## Zn diffusion in the Σ9 symmetric tilt grain boundary of fcc Rh with (221) boundary plane and [11̄0] tilt axis
PBEsol results
remark: the same calculation in r2SCAN missed its lab check
Zn_Rh–V_Rh pair migration barrier along [11̄0]: 1.14 eV
Zn_Rh–V_Rh pair migration barrier along [114̄]: 1.24 eV
Zn interstitial(cy) migration barrier along [11̄0]: 0.86 eV
Zn interstitial(cy) migration barrier along [114̄]: 1.98 eV